Calculations on Rh<sub>6</sub>Fe<sub>3</sub>Cr in #11 with DFT (r2SCAN) yield a Drude plasma energy ħΩ_p of 2.58 eV, an rms band velocity at the Fermi level of 2.14 ×10⁵ m/s, a ρ<sub>0</sub> × λ of 18.1 ×10⁻¹⁶ Ω m², a smallest principal plasma frequency of 2.17 eV, a largest principal plasma frequency of 2.82 eV and a product of resistivity and electron mean free path along the most favourable axis of 15.6 ×10⁻¹⁶ Ω m².
With DFT (r2SCAN), we obtain for Ni<sub>5</sub>Sr<sub>2</sub>B<sub>4</sub> in #12 an average Bader volume of Sr of 16.7 Å^3, an average Bader volume of Ni of 13.8 Å^3 and an average Bader volume of B of 9.3 Å^3.
Calculations on CaSr<sub>2</sub>Si<sub>6</sub> in #191 with DFT (r2SCAN) yield an imaginary part of the dielectric constant due to interband transitions at 3 eV of 9.7 and an imaginary part of the dielectric constant due to interband transitions at 5 eV of 9.0.
Calculations on ZnAu<sub>2</sub>Rh in #123 with DFT (r2SCAN) yield an imaginary part of the dielectric constant due to interband transitions at 3 eV of 14 and an imaginary part of the dielectric constant due to interband transitions at 5 eV of 6.4.